DFT results

[hybrid DFT (HSE06)] AuCuCs2Cl6 in I4/mmm, #139: theoretical bandgap energy = 1.46 eV
[hybrid DFT (HSE06)] Co2TiSe3 in P21/m, #11: theoretical bandgap energy = 0.00 eV
[DFT (r2SCAN)] Zn2CoMn in I4/mmm, #139, (100) facet, 3.6 Å film: theoretical bandgap energy = 0.00 eV
[BEEF-vdW] RbLi2AcBi2 in P-3m1, (11-20) surface, 7.3 Å film: theoretical bandgap energy = 0.46 eV
[BEEF-vdW] ordered In0.2Ga0.8As0.2Sb0.8 in R3m, #160: theoretical bandgap energy = 0.00 eV
[DFT (r2SCAN)] ordered Cs0.5Rb0.5SrCl3 in Cmmm, #65: theoretical bandgap energy = 5.79 eV
[HISS] Au2SrSiSe4 in I222, #23, (100) facet, 13.1 Å film: theoretical bandgap energy = 2.91 eV
[HSE06+D3] Sn2MgO3 in Pmm2, #25, freestanding sheet, 2 layers: theoretical bandgap energy = 2.01 eV
[HSE12] SnTiNb2S8 in Cm, sheet, 2 layers: theoretical bandgap energy = 0.00 eV
[DFT (PBEsol)] PdBaAs in P-6m2, #187, (11-20) facet, 6.5 Å film: theoretical bandgap energy = 0.00 eV
[DFT (PBEsol)] ReBaF6 in R-3m, #166, (11-20) facet, 7.5 Å film: theoretical bandgap energy = 1.57 eV
[hybrid DFT (HSE06)] CdZnHfMg in Pmmm, #47: theoretical bandgap energy = 0.00 eV
[N12-SX] ordered Cd0.5Zn0.5S in Pmn21, #31: theoretical bandgap energy = 2.71 eV
[hybrid DFT (HSE06)] ordered Ba0.75Sr0.25PdTe in C2, #5: theoretical bandgap energy = 0.96 eV
[hybrid DFT (HSE06)] Zn4Rh5Si in P4/mmm, #123, (101) facet, 5.8 Å film: theoretical bandgap energy = 0.00 eV
[DFT (PBEsol)] AlZnZr2, (010)-oriented slab, about 8 Å thick (on the ordered crystal's own axes), with Sn for the outermost Al: theoretical bandgap energy = 0.00 eV